Calculated properties

transition-state theory with Eckart tunneling on CCSD(T)//ωB97X-D3(BJ) gives the silyl-transfer reaction CuCl + Si2Cl6 → Cu(SiCl3) + SiCl4 in the gas phase (remark: not checked against measurements; overstated, as the saddle lies below the reactants; its basis overbinds saddles with such heavy atoms, so the barrier is probably too low) a log10 of the rate constant in cm³ molecule⁻¹ s⁻¹ (100 °C, high-pressure limit) of -12.5, a log10 of the rate constant in cm³ molecule⁻¹ s⁻¹ (200 °C, high-pressure limit) of -12.8, a log10 of the rate constant in cm³ molecule⁻¹ s⁻¹ (300 °C, high-pressure limit) of -13.0 and a log10 of the rate constant in cm³ molecule⁻¹ s⁻¹ (400 °C, high-pressure limit) of -13.1.

transition-state theory on ωB97M-V//r2SCAN+rVV10 predicts that the reaction O-H* + HfCp2Cl2 → O-Hf(C5H5)2Cl* + HCl (HfCp2Cl2 = dichlorobis(cyclopentadienyl)hafnium) on amorphous WO3 with 4.1 OH per nm² (a model of tungsten's native oxide) (1.46 nm² cell, gas at 10 Pa) (remark: r2SCAN+rVV10 missed its lab check on sticking probabilities; a lower path may exist; a structure isn't fully relaxed; one patch of a glass that a learned potential made) has a log10 of the net rate per site in s⁻¹, ignoring competing reactions (150 °C) of 1.5, a log10 of the net rate per site in s⁻¹, ignoring competing reactions (250 °C) of 0.7, a log10 of the net rate per site in s⁻¹, ignoring competing reactions (350 °C) of 0.3 and a log10 of the net rate per site in s⁻¹, ignoring competing reactions (450 °C) of 0.0.